formula & space group & case & functional & remark & result \\
\hline
α-cristobalite SiO2(101) with 4.9 NH2 per nm² & - & band of the rock of CH3 bonded to C (mixed with the C-C stretch of CH3 bonded to C; the 2nd highest in wavenumber of 3 such; 3 modes per cell) at the reacting site after the step N-H* + Hf(NEtMe)4 → N-Hf(NEtMe)3* + HNEtMe, 1.6 nm² cell & r2SCAN+rVV10 & such values missed their lab check in r2SCAN+rVV10; one of several forms of this termination; the product may have lower forms & harmonic vibrational frequency of the band's lowest mode 1059 cm^-1; harmonic frequency ω of the band's highest-frequency mode 1084 cm^-1; harmonic vibrational wavenumber for light polarised along the surface normal 1061 cm^-1; harmonic vibrational wavenumber for polarisation in the surface plane 1074 cm^-1 \\
cubic AlAs (aluminium arsenide) & F$\bar{4}$3m & in biaxial tension in (100), equal strains in the plane, free along its normal & r²SCAN & - & elastic strain energy per atom under a biaxial strain of 0.8% 1.1 meV/atom; elastic strain energy per atom under a biaxial strain of 2% 6.6 meV/atom; elastic strain energy per atom under a biaxial strain of 4% 25.2 meV/atom; elastic strain energy per atom under a biaxial strain of 6% 54.3 meV/atom; elastic strain energy per atom under a biaxial strain of 8% 92.5 meV/atom; elastic strain energy per atom under a biaxial strain of 10% 138.7 meV/atom \\
2×2-reconstructed InN(0001) surface with N adatoms and H coverage & - & reaction AlCl3(g) + H* → AlCl2* + HCl(g) (exchange with a surface group; the molecule's Cl atom bonds to the surface group's H atom, and the rest of the molecule stays on the surface) at a surface N adatom, 1.30 nm² cell & r2SCAN+rVV10 & not checked against measurements; a lower path may exist; the saddle may be that of another motion & surface reaction barrier from the adsorbed reactant, E$_{act}$ 3.19 eV; transition-state energy relative to the separated reactants -0.11 eV; barrier for the back reaction of the adsorbed products 0.13 eV; overall reaction barrier, maximum energy rise from any state to a subsequent state, including product desorption 3.52 eV \\
reaction Rh(MeCp)(chd)* + O* → Rh(cyclo[C(CH2)CHCHCHCH])(chd)* + OH* on Rh(111) precovered with 7.6 O per nm² & - & 1.57 nm² cell, chd: 1,3-cyclohexadiene & RPBE//rev-vdW-DF2 & the layer has a lower arrangement that the search missed; the layer rearranges into a higher form than its reference, and a lower one may exist; the search may have missed a lower arrangement of the layer; it binds differently on the clean surface; the clean surface's cell may differ in width & coverage-induced shift of the transition-state energy from its clean-surface value, both relative to the gas phase 0.83 eV \\
Mn diffusion along the coincidence interface of Cu(111) with two sheets of graphene & - & matched at 12:13 surface cells, rotated by 16.1°, graphene strained by -1.5% and -1.5% & r2SCAN+rVV10 & the same calculation in r2SCAN missed its lab check; an idealized interface & segregation energy relative to the most stable site in bulk Cu (negative = favourable) -0.08 eV \\
InP (indium monophosphide) & - & indium-on-phosphorus antisite defect, net spin 1 μB at charge -1 and 0 μB at charge -2 & HISS & this method missed its lab check & ε(2-/1-) − E$_{v}$ 1.47 eV; E$_{c}$ − ε(2-/1-) 0.26 eV \\
α-aluminium oxide & R$\bar{3}$c & chlorine-for-oxygen substitution neighboring a zirconium-for-aluminum substitution, charge 0, spin 1, about C1 symmetry, nucleus: O with 3 Al at 1.79 to 1.90 Å and 1 Zr at 2.11 Å, 2.11 Å from the atom with the most spin & HSE & the ground state is unsure & isotropic hyperfine parameter a for ¹⁷O 0.25 MHz; anisotropic ¹⁷O hyperfine coupling constant b (A∥ = a + 2b) -2.88 MHz; e²qQ/h for ¹⁷O 2.27 MHz; asymmetry parameter η 0.66; Voronoi spin population of the atom 0.088 electrons; p contribution to the site's PAW-sphere spin magnetisation 0.018 electrons \\
polar Pca2₁ phase of ZrO$_{2}$ with 6.25 cat.% In and compensating vacancies on 1.56% of O sites & - & (111) film at 0% biaxial strain, one quasi-random Zr30In2O63 cell, uniform polarization reversal with the polar and spacer layers swapping roles & HSE06 on r2SCAN+rVV10 geometries & not checked against measurements & transition-state energy for polarization switching, relative to the initial polar state 35.1 meV per formula unit \\
initially bare Si(100), with buckled dimers (p(2×2)), then modified (added HCl: 6.8 per nm²) & - & recoil ejection of Si2HCl3 from the surface, kick along the outward normal to the group Si2HCl3 as a whole, which has 2 Si-Si bonds to the surface and whose Si lies 3.16 Å below the highest atom, 1.18 nm² cell at 0 K, one trajectory after a recoil of 23.22 eV & r2SCAN molecular dynamics & - & maximum magnitude of the restoring force acting on the outgoing Si$_{2}$HCl$_{3}$ 3.59 eV/Å; vertical displacement of Si$_{2}$HCl$_{3}$ at maximum force 1.21 Å; emission angle θ with respect to the surface normal as the Si$_{2}$HCl$_{3}$ comes clear 1 degrees; in-plane COM kinetic energy of the outgoing Si$_{2}$HCl$_{3}$ as it escapes the surface 0.00 eV; rotational and vibrational kinetic energy of Si$_{2}$HCl$_{3}$ on leaving the surface 0.26 eV; total kinetic energy of the slab atoms at the moment the Si$_{2}$HCl$_{3}$ comes clear 0.39 eV \\
the aqueous cleavage of the Si-O bond of Si(NH2)2(OH)-OSiH3 (a cluster model of silicon oxynitride) by water (helped by NH3) & - & 3 further explicit waters, etchant at 1 mol/L, an alternative to the lowest path found, associative path & PBE0-D3(BJ)/SMD//B3LYP-D4 & this method missed its lab check & Gibbs free energy of activation ΔG‡ at 25 °C for the greatest climb from the reactants or any previously reached minimum 78.1 kJ mol⁻¹ \\
beta-trisilicon tetranitride & P6$_{3}$/m & rhodium interstitial defect, charge 0, spin 1/2, about C1 symmetry, nucleus: Si with 4 N at 1.73 to 1.75 Å, 2.72 Å from the atom with the most spin & r2SCAN on HSE06 geometries & the isotropic part lacks core polarization & ²⁹Si a$_{iso}$ 2.33 MHz; axial component b of the ²⁹Si hyperfine tensor (A∥ = a + 2b) -0.48 MHz \\
the gas-phase ligand exchange Al(CH3CH(CH3)O)(CH3)2 + In(CH3)3 → Al(CH3)3 + In(CH3CH(CH3)O)(CH3)2 & - & - & ωB97M-V//ωB97X-D3(BJ) & not checked against measurements & enthalpy of reaction at 298 K 75.7 kJ mol⁻¹; ΔG$_{rxn}$ (100 °C, 1 bar) 82.6 kJ mol⁻¹; ΔG$_{rxn}$ (200 °C, 1 bar) 84.3 kJ mol⁻¹; ΔG$_{rxn}$ (300 °C, 1 bar) 85.9 kJ mol⁻¹; ΔG$_{rxn}$ (400 °C, 1 bar) 87.6 kJ mol⁻¹ \\
cubic ordered Ga$_{0.25}$Al$_{0.75}$P & P$\bar{4}$3m & antimony-for-aluminum substitution, an ordered alloy & r2SCAN with HSE06 band edges & - & ε(1+/2+) − E$_{v}$ 1.20 eV; E$_{c}$ − ε(1+/2+) 1.11 eV; ε(0/1+) − E$_{v}$ 1.69 eV; donor ionization energy (0/1+) 0.61 eV \\
In-Ga-O in the amorphous phase (In:Ga at. ratio 1:2) & - & Ga atom (bonded to 4 O at 1.80 to 2.00 Å), defect-free, quenched sample 8 & r2SCAN with semicore states & such values missed their lab check; a learned potential made the glass & ⁷¹Ga QCC (C_Q) 24.1 MHz \\
fluorinated wurtzite ZnO(10-10), with 11.9 F per nm² & - & surface Zn atom (bonded to 3 O, and to F of the adsorbate; 2.6 Å below the adsorbate-free surface's top heavy atom) beside reacted HF (split into F (on Zn) and H (on O)), coverage 0.75 per nm² & PBEsol ΔSCF on r2SCAN+rVV10 geometries & its lab check passed, but had no case like this; the surface is metastable, as it has a lower form; other products may be lower & Zn 2p3/2 core-level shift with respect to the substrate line 0.07 eV \\
gaseous LaH(tBu)2 & - & name: bis(tert-butyl)hydridolanthanum & ωB97M-V//ωB97X-D3(BJ) & - & La 6s component of the MO hosting the attached electron after anion rearrangement 37 %; La 5d component of the MO hosting the attached electron after anion rearrangement 30 %; residual weight of the rearranged anion's excess-electron orbital after projection onto the occupied free-atom shells 26 %; excess-electron orbital RMS radius, rearranged anion 3.0 Å \\
In-Zn-O in the amorphous phase (In:Zn at. ratio 1:1) & - & O atom (bonded to 1 In and 3 Zn; 3.21 Å from the defect) at an O vacancy (charge 0; the missing O was bonded to 3 In; nearest metals In at 2.0 Å, In at 2.3 Å, In at 2.6 Å, Zn at 3.2 Å and Zn at 3.3 Å) & HSE06 on r2SCAN geometries & such values missed their lab check; a learned potential made the glass; it may ionize in a larger cell & C_Q (e²qQ/h) of ¹⁷O -1.87 MHz \\
the reactant complex of the gas-phase protolysis CrO2Cl2 + HN(CH3)2 → CrO2(N(CH3)2)Cl + HCl & - & singlet & ωB97X-D3(BJ) & - & distance between the H and Cl atoms that become bonded in the reaction 2.46 Å; H–Cl Mayer BO (bond made in the reaction) 0.04 \\
a-InGaZnO (In:Ga:Zn = 5:1:6) & - & O atom (bonded to 2 In and 2 Zn; 3.40 Å from the defect) at interstitial H (charge -1; as a hydroxyl; nearest metals Zn at 2.3 Å, In at 2.5 Å, Ga at 2.8 Å, In at 3.0 Å and Zn at 3.2 Å) & HSE06 on r2SCAN geometries & such values missed their lab check; a learned potential made the glass; it may ionize in a larger cell; metals trap two of the electrons, and in HSE06 such forms are almost never as stable as charge +1; includes a lasting rearrangement of the glass & C_Q (e²qQ/h) of ¹⁷O -3.22 MHz \\
In-Zn-O in the amorphous phase (In:Zn at. ratio 1:3) & - & O atom (bonded to 1 In and 3 Zn; 2.86 Å from the defect) at interstitial H (charge -1; as a hydroxyl; nearest metals Zn at 2.4 Å, Zn at 2.7 Å, Zn at 2.7 Å, In at 2.8 Å and In at 2.9 Å) & LAK on r2SCAN geometries & such values missed their lab check; a learned potential made the glass; it may ionize in a larger cell; metals trap two of the electrons, and in HSE06 such forms are almost never as stable as charge +1; includes a lasting rearrangement of the glass & C_Q (e²qQ/h) of ¹⁷O 1.78 MHz \\
H/Si$_{0.5}$Ge$_{0.5}$(100)-(2×1) at a coverage of one H on each dimer atom & - & etch step (*Si)Ge(OH)3 + H2O(g) → *SiH + Ge(OH)4(g) (H2O breaking the last Ge-Si back bond; once the site has reacted with 2 H2O), at the Ge that starts bonded to O at 1.78, O at 1.79, O at 1.80 and Si at 2.39 Å, whose 2.39 Å bond breaks, 1.22 nm² cell & rev-vdW-DF2//r2SCAN+rVV10 & not checked against measurements; one random arrangement of the alloy & adsorption energy E$_{ads}$ before reaction (negative = exothermic) -0.45 eV \\
monoclinic hafnium dioxide & P2$_{1}$/c & niobium-for-hafnium substitution neighboring a silicon-for-hafnium substitution, charge 0, spin 1/2, about C1 symmetry, nucleus: Hf with 7 O at 2.05 to 2.25 Å, 3.42 Å from the atom with the most spin & r2SCAN on HSE06 geometries & hardly checked against measurements for such a metal; the isotropic part lacks core polarization & isotropic hyperfine coupling constant of ¹⁷⁷Hf 13.0 MHz; ¹⁷⁷Hf anisotropic hyperfine parameter b (A∥ = a + 2b) -0.23 MHz \\
gaseous GeMe3(dmp) & - & name: (3-dimethylaminopropyl)trimethylgermane & binary-encounter-Bethe (BEB) theory on G0W0 levels//ωB97X-D3(BJ) & not checked against measurements & Maxwellian electron-impact ionization rate coefficient at T$_{e}$ = 2 eV 8.2e-16 m³/s; Maxwellian electron-impact ionization rate coefficient at T$_{e}$ = 3 eV 6.5e-15 m³/s; Maxwellian electron-impact ionization rate coefficient at T$_{e}$ = 5 eV 4.2e-14 m³/s; Maxwellian electron-impact ionization rate coefficient at T$_{e}$ = 10 eV 2.2e-13 m³/s \\
hydroxylated monoclinic ZrO2(-111), with 4.5 bridging OH per nm² & - & surface O atom (bonded to 3 Zr, and to Hf of the adsorbate; 0.6 Å below the adsorbate-free surface's top heavy atom) beside intact adsorbed HfBr4, coverage 0.75 per nm² & HSE06 ΔSCF on r2SCAN+rVV10 geometries & its lab check passed, but had no case like this; a bond of the surface opens & O 1s binding energy (referenced to the vacuum level of the adsorbate-free surface, calibrated to one measured line) 534.99 eV; O 1s core-level shift with respect to the substrate line 0.36 eV \\
tetragonal TiO$_{2}$ (titanium(IV) oxide) & I4$_{1}$/amd & (101) surface, anatase structure, 17.6 Å slab, relaxed in the 1×1 cell, cut between atomic planes 1.18 Å apart, with O outermost on both sides & r²SCAN & may depend on the slab's thickness; may be a surface state & ionization energy from the highest occupied level 7.64 eV \\
unmodified silver (111) & - & ordered monolayer of the carboxylic acid C12H25NO2 (R-COOH → RCOO* + ½ H2, R = 11-aminoundecyl), 5.56 molecules per nm², 2 per cell & rev-vdW-DF2 & - & tail gauche bond count 0 per cell; average number of bonds between adsorbate and surface, N$_{b}$ 2.5 per molecule; mean d(O_mol–Ag_surf) 2.33 Å \\
t-Hf$_{0.75}$Zr$_{0.25}$O$_{2}$:Ba (P42/nmc) with 6.25% Ba on the cation sublattice and 3.12% charge-compensating V_O on the O sublattice & - & stress-free, one quasi-random Hf23Zr7Ba2O62 cell & r2SCAN+rVV10 & the tetragonal cell is distorted, and is tetragonal only on average & volume per cation site 34.01 Å³ \\
clean (0001) surface of hexagonal La$_{2}$O$_{3}$ & - & C atom (bonded to H and 2 C, and to La of the surface) of intact adsorbed hexafluoroacetylacetone (enol), coverage 0.83 per nm² & r2SCAN+rVV10 & - & C-H bond distance 1.08 Å; minimum bond distance r$_{min}$(C–C) 1.36 Å; longest C–C bond length 1.51 Å; C(adsorbate)-La(surface) bond distance 2.94 Å; height relative to the topmost heavy atom of the surface before adsorption 2.1 Å \\
O-substituted two-Si-backed N dangling bond in the interface region of Si$_{2}$N$_{2}$O on Si(001) & - & 0.4 Å into the amorphous Si2N2O from interface 1 & HSE & one site in one model & integrated spin density in charge state 0 0.00 μB; d(O–Si), shortest bond of the O atom, q = 0 1.656 Å; IAO atomic charge of O for the defect in charge state 0 -0.90 e \\
the gas-phase protolysis InHCl2 + H2 → InH2Cl + HCl & - & - & transition-state theory with Eckart tunneling on r2SCAN-D4//ωB97X-D3(BJ) & the same calculation in ωB97M-V missed its lab check on rates & base-10 logarithm of the limiting high-pressure rate constant k$_{∞}$ in cm³ molecule⁻¹ s⁻¹ at 100 °C -27.1; base-10 logarithm of the limiting high-pressure rate constant k$_{∞}$ in cm³ molecule⁻¹ s⁻¹ at 200 °C -23.8; base-10 logarithm of the limiting high-pressure rate constant k$_{∞}$ in cm³ molecule⁻¹ s⁻¹ at 300 °C -21.7; base-10 logarithm of the limiting high-pressure rate constant k$_{∞}$ in cm³ molecule⁻¹ s⁻¹ at 400 °C -20.2 \\
Ga vacancy near the interface between HfO$_{2}$ and GaN(0001) & - & 6.1 Å into the GaN from interface 1, the Ga face, (0001), of GaN against HfO2, at a site bonded to 4 N & HSE & one site in one model; a metastable level; a broken-symmetry spin state; this method missed its lab check & (+1/0) charge transition level above the VBM of GaN 0.72 eV; trap level (+1/0) below E$_{C}$ of GaN 2.49 eV; (+1/0) charge transition level above the VBM of amorphous HfO$_{2}$ 1.84 eV; conduction band minimum of amorphous HfO$_{2}$ minus the (+1/0) charge transition level 3.72 eV \\
wurtzite AlN & P63mc & Os on Al's site, net spin 1 μB at charge 0 and 2 μB at charge -1 & DD-r2SCAN & - & acceptor ionization energy (1-/0) 4.32 eV; E$_{c}$ − ε(1-/0) 2.33 eV \\